ωB97M-V//ωB97X-D3(BJ) gives gaseous Co(cyclo[C(CHCH3)CHCHCHCH])(EtCp) a singlet–triplet energy difference (singlet minus triplet) of 31.4 kJ mol⁻¹.
r²SCAN-D4//ωB97X-D3(BJ) predicts that gaseous Ni(CH3CH(CH3)O)(tmeda)Cl (tmeda: tetramethylethylenediamine) has a singlet–triplet energy difference (singlet minus triplet) of 23.0 kJ mol⁻¹.
PBE0-D3(BJ)//ωB97X-V predicts that gaseous Ru(HCOO)Cl3 has a singlet–triplet energy difference (singlet minus triplet) of 12.9 kJ mol⁻¹ and an energy of the quintet relative to the triplet of 13.0 kJ/mol.
ωB97M-V//ωB97X-D3(BJ) predicts that gaseous Mo(NH2NH)CpCl2 has a singlet–triplet energy difference (singlet minus triplet) of 22.4 kJ mol⁻¹.
r²SCAN-D4//ωB97X-D3(BJ) gives gaseous Mo(CH3O)Br3 (remark: the singlet is spin-contaminated, so the true gap may be twice this) a singlet–triplet energy difference (singlet minus triplet) of 38.7 kJ mol⁻¹.
ωB97M-V//ωB97X-D3(BJ) gives gaseous Mo(OOH)I3 (remark: the singlet is spin-contaminated, so the true gap may be twice this) a singlet–triplet energy difference (singlet minus triplet) of 33.4 kJ mol⁻¹.
PW6B95-D3(BJ)//ωB97X-D3(BJ) predicts that gaseous Mo(EtCp)2 (remark: the singlet is spin-contaminated, so the true gap may be twice this) has a singlet–triplet energy difference (singlet minus triplet) of 28.2 kJ mol⁻¹.